{"formula": "MgCd3S3Se", "sg": "P3m1", "case": "(11-20) surface, 4.1 Å film", "xc": "DFT-HSE06", "computed bandgap [eV]": 3.48}
{"formula": "CuZnCr4S8", "sg": "I-4m2", "xc": "DFT-PBEsol", "DOS near EF (about ±0.4 eV) [states/eV per atom]": 0.333, "spin polarisation near the Fermi level [%]": 84.25, "max. atomic spin moment ms [μ_B]": 2.617}
{"formula": "Rb2HfF6", "sg": "P-3m1", "case": "(11-20) surface, 12.2 Å film", "xc": "N12-SX", "EA [eV]": 1.66}
{"formula": "LiCuAg2Cl4", "sg": "I-42m", "xc": "WC", "direction-averaged hole mass mh (harmonic mean) [mₑ]": 0.440}